Within MACE-MPA-0 (machine-learned potential), LiAg2 in Fd-3m, no. 227 (+1% isotropic strain within the (001) plane) is found to have a volume per atom of 20.5 Å^3/atom.